Simulation summary

| compound | symmetry | system | theory | result |
|---|---|---|---|---|
| 6R-TaSe2 | R3m, No. 160 | Cu-for-Ta substitution (site 1 of 2), 1 in 8 | r2SCAN+D3(BJ) | a-axis length 3.488 Å; lattice parameter c 37.65 Å; doped-site bond distance d_avg, averaged over the 6 nearest neighbours 2.544 Å; atomic volume change ΔΩ/Ω0 0.724 % |
| In4GaAlSb6 | Pmm2, No. 25 | P-for-Sb substitution (site 1 of 6), 1 in 12 | r²SCAN | a-axis length 5.800 Å; lattice constant b 5.277 Å; lattice parameter c 10.15 Å; doped-site bond distance d_avg, averaged over the 8 nearest neighbours 3.073 Å; atomic volume change ΔΩ/Ω0 -1.163 % |
| Ba2Al2P2O | I4/mmm, No. 139 | - | r²SCAN | a-axis length 3.978 Å; lattice parameter c 21.28 Å; volumetric mass density 4.010 g/cm^3; average nearest-neighbor distance 2.495 Å; average distance from O to its 4 nearest neighbors 1.989 Å |
| Al2SiS | I-42d, No. 122 | - | HSE06 | a-axis length 5.539 Å; lattice parameter c 11.25 Å; volumetric mass density 2.196 g/cm^3; average nearest-neighbor distance 2.406 Å; average distance from S to its 4 nearest neighbors 2.420 Å |
| L10 NbIr | - | Be-for-Ir substitution, 1 in 16 | r²SCAN | a-axis length 2.848 Å; lattice parameter c 3.882 Å; doped-site bond distance d_avg, averaged over the 12 nearest neighbours 2.809 Å; atomic volume change ΔΩ/Ω0 -0.576 % |
| Ba2EuTaO6 | I4/m, No. 87 | - | PBEsol | a-axis length 5.952 Å; lattice parameter c 8.554 Å |
| MgZrAu6 | C2/m, No. 12 | - | r²SCAN | a-axis length 9.138 Å; lattice constant b 4.203 Å; lattice parameter c 8.341 Å |
| Zr5Ru6Al | C2/m, No. 12 | Ta-for-Zr substitution (site 3 of 3), 1 in 10 | r²SCAN | a-axis length 7.867 Å; lattice constant b 13.63 Å; lattice parameter c 4.533 Å; doped-site bond distance d_avg, averaged over the 8 nearest neighbours 2.738 Å; atomic volume change ΔΩ/Ω0 -0.825 % |
| Fe3As | Pm-3n, No. 223 | - | r²SCAN | a-axis length 4.625 Å |
| Zr3Ir2NiZn2Ga | Cm, No. 8 | - | r²SCAN | a-axis length 7.221 Å; lattice constant b 12.55 Å; lattice parameter c 3.277 Å |
| Ga6P2As3Sb | Pmm2, No. 25 | - | r²SCAN | a-axis length 4.012 Å; lattice constant b 12.05 Å; lattice parameter c 5.652 Å |
| ScTaRuFe | F-43m, No. 216 | Hf-for-Ta substitution, 1 in 8 | r²SCAN | a-axis length 6.247 Å; doped-site bond distance d_avg, averaged over the 8 nearest neighbours 2.746 Å; atomic volume change ΔΩ/Ω0 0.635 % |
| Ti2Rh9Cu | P4/mmm, No. 123 | - | r²SCAN | a-axis length 3.802 Å; lattice parameter c 11.40 Å |
| Hf3Cu4Si2 | P-62m, No. 189 | - | r²SCAN | a-axis length 6.261 Å; lattice parameter c 3.963 Å; volumetric mass density 10.44 g/cm^3; average nearest-neighbor distance 2.478 Å; smallest interatomic separation 2.406 Å |
| Y2NbIr3 | P63/mmc, No. 194 | - | r²SCAN | a-axis length 5.609 Å; lattice parameter c 8.251 Å |
| RuPt6Pd | P4/mmm, No. 123 | - | r²SCAN | a-axis length 3.910 Å; lattice parameter c 7.845 Å |